First-principles data

Calculations on C (No. 227) (under (111)[11$\bar{2}$] shear, all other stress components relaxed) with DFT-r2SCAN yield a C–C distance for the most elongated C–C neighbor pair under 0% shear strain of 1.541 Å, a C–C distance for the most elongated C–C neighbor pair under 1.4% shear strain of 1.546 Å, a C–C distance for the most elongated C–C neighbor pair under 3.5% shear strain of 1.555 Å, a C–C distance for the most elongated C–C neighbor pair under 7% shear strain of 1.569 Å, a C–C distance for the most elongated C–C neighbor pair under 10.5% shear strain of 1.583 Å and a C–C distance for the most elongated C–C neighbor pair under 14% shear strain of 1.598 Å.